Simulation summary

compound	symmetry	theory	remark	mixing enthalpy with respect to F222 SrCaCo4Ga4 and F222 SrCaCo4B4 [meV atom⁻¹]
SrCaCo4Ga2B2	#5	AM05	doubtful: it includes the strain energy of another functional's geometry	109.5